Computed values

| Formula | Symmetry | Case | Functional | Remark | Result |
|---|---|---|---|---|---|
| IrWO6 | P4/mmm, #123 | - | PBEsol | - | average DOS within approximately ±0.4 eV of the Fermi level 0.391 states/eV per atom |
| Co2Sr2O5 | P4/mmm, #123 | neutral missing Sr atom (v_Sr), 36-atom cell | WC | doubtful | average DOS within approximately ±0.4 eV of the Fermi level 0.476 states/eV per atom; degree of spin polarisation around E_F -76.69 % |
| Sc3TiN4 | Pm-3m | neutral N vacancy (next to 6 Sc), 32-atom cell | PBE | - | average DOS within approximately ±0.4 eV of the Fermi level 0.221 states/eV per atom |
| Ta2Nb3CN4 | Cm | - | PBEsol | - | average DOS within approximately ±0.4 eV of the Fermi level 0.298 states/eV per atom |
| VNbO4 | P21/c | neutral O vacancy (next to 1 Nb and 2 V), 36-atom cell | WC | - | average DOS within approximately ±0.4 eV of the Fermi level 0.438 states/eV per atom; degree of spin polarisation around E_F 52.30 %; total magnetic moment per cell 13.57 Bohr magnetons; maximum site-projected spin moment 1.843 Bohr magnetons |
| Pt3ZrSi4 | Pm, #6 | neutral missing Zr atom (v_Zr), 32-atom cell | PBE | - | average DOS within approximately ±0.4 eV of the Fermi level 0.444 states/eV per atom |
| Li2Si | R-3m, #166 | Ag-on-Li substitution (Ag_Li) (13-fold site), 6.25% Ag | LAK | - | average DOS within approximately ±0.4 eV of the Fermi level 0.183 states/eV per atom |
| WNbTeS3 | - | sheet | LDA | doubtful | average DOS within approximately ±0.4 eV of the Fermi level 0.502 states/eV per atom |
| Nb4WCN4 | P3m1 | S substituting for C, 1 in 4 | r2SCAN | - | average DOS within approximately ±0.4 eV of the Fermi level 0.163 states/eV per atom |
| Al2CuIr | Cmme, #67 | - | optB86b-vdW | - | average DOS within approximately ±0.4 eV of the Fermi level 0.077 states/eV per atom |
| Nb4CN3 | Cmmm, #65 | - | PBE | - | average DOS within approximately ±0.4 eV of the Fermi level 0.413 states/eV per atom |
| Ge3Sn5 | Cm | - | r2SCAN | - | average DOS within approximately ±0.4 eV of the Fermi level 0.055 states/eV per atom |